{"formula": "Cs2ThBr6", "sg": "Fm-3m, #225", "xc": "PBE", "formation energy [eV/atom]": -1.9}
{"formula": "Ba2CuTaO6", "sg": "Fm-3m, #225", "xc": "PBE", "formation energy [eV/atom]": -2.3}
{"formula": "K2IF2", "sg": "I4/mmm, #139", "xc": "r2SCAN+rVV10", "formation energy [eV/atom]": -2.3}
{"formula": "Hf3Zr2CoSn3", "sg": "P63/mcm", "xc": "r2SCAN", "formation energy [eV/atom]": -0.5}
{"formula": "Lu3Rh4Ge4", "sg": "Immm, #71", "xc": "r2SCAN", "formation energy [eV/atom]": -0.9}
{"formula": "SrBiSe2F", "sg": "P4/nmm, #129", "xc": "HSE06+D3", "formation energy [eV/atom]": -1.9}
{"formula": "Cr2O4(OH)·H2O", "sg": "P1, #1", "xc": "r2SCAN", "formation energy [eV/atom]": -1.6}
{"formula": "Y3Ni2", "sg": "Cmmm", "xc": "r2SCAN", "formation energy [eV/atom]": -0.3}
{"formula": "LiErTe2", "sg": "R-3m, #166", "xc": "optB86b-vdW", "formation energy [eV/atom]": -1.3}
{"formula": "MgTiNbSn", "sg": "Pmmm, #47", "xc": "r2SCAN", "formation energy [eV/atom]": -0.1}
{"formula": "LiInO2", "sg": "R-3m, #166", "xc": "r2SCAN+U", "formation energy [eV/atom]": -2.0}
{"formula": "Ni2TaTe3", "sg": "P21/m, #11", "xc": "r2SCAN+rVV10", "formation energy [eV/atom]": -0.4}
{"formula": "CaTe", "sg": "F-43m", "xc": "HSEsol", "formation energy [eV/atom]": -1.6, "experiment": "CaTe (NaCl type, Fm-3m): formation enthalpy -65 kcal/mol (298 K)"}
{"formula": "NiTi(BO3)2", "sg": "R-3, #148", "xc": "PBE", "formation energy [eV/atom]": -2.2}
{"formula": "Pd2PtAg", "sg": "P4/mmm, #123", "xc": "r2SCAN", "formation energy [eV/atom]": 0.0}
{"formula": "GeAsS", "sg": "P-3m1", "xc": "r2SCAN+D4", "formation energy [eV/atom]": -0.2}
{"formula": "BaFe2O4", "sg": "Ama2, #40", "xc": "r2SCAN+U", "formation energy [eV/atom]": -2.2}
{"formula": "BeHB2O4(OH)", "sg": "P1, #1", "xc": "r2SCAN0", "formation energy [eV/atom]": -2.2}
{"formula": "GeC3F", "sg": "P-3m1", "xc": "r2SCAN+rVV10", "formation energy [eV/atom]": -0.6}
{"formula": "Tl5Te3", "sg": "I4/mcm", "xc": "r2SCAN", "formation energy [eV/atom]": -0.3, "experiment": "formation enthalpy -0.2807 eV/atom (298 K)"}
{"formula": "Gd6Te2S7", "sg": "P-31m, #162", "xc": "r2SCAN+D3", "formation energy [eV/atom]": -2.2}
{"formula": "RbLiMnO2", "sg": "P3m1, #156", "xc": "r2SCAN", "formation energy [eV/atom]": -1.7}
{"formula": "K8GdBi", "sg": "P4/nmm, #129", "xc": "r2SCAN", "formation energy [eV/atom]": -0.2}
{"formula": "4H-AgI", "xc": "r2SCAN+D4", "formation energy [eV/atom]": -0.3, "experiment": "AgI (ZnS type): formation enthalpy -61.9 kJ/mol, or -0.321 eV/atom"}
{"formula": "Bi2MgTiO6", "sg": "Cm, #8", "xc": "vdW-DF3-opt2", "formation energy [eV/atom]": -2.2}
{"formula": "Sc2PdAl3", "sg": "R-3m, #166", "xc": "r2SCAN", "formation energy [eV/atom]": -0.7}
{"formula": "TlF", "sg": "I-43m, #217", "xc": "PBE", "formation energy [eV/atom]": -1.6, "experiment": "TlF (Pbcm): formation enthalpy -324.7 kJ/mol (298 K)"}
{"formula": "Cs2Be2PtSe4", "sg": "C2/m, #12", "case": "spin-unpolarized", "xc": "r2SCAN+rVV10", "formation energy [eV/atom]": -1.0}
{"formula": "RbK2Au3Bi2", "sg": "R-3m", "xc": "r2SCAN+rVV10", "formation energy [eV/atom]": -0.4}
{"formula": "RbNaTi2O5", "sg": "Cm, #8", "xc": "r2SCAN+rVV10", "formation energy [eV/atom]": -2.9}
{"formula": "BaSiOSe2", "sg": "P21, #4", "xc": "PBE", "formation energy [eV/atom]": -1.8}
{"formula": "HgSnMo2S4", "sg": "R-3m, #166", "xc": "r2SCAN+rVV10", "formation energy [eV/atom]": -0.7}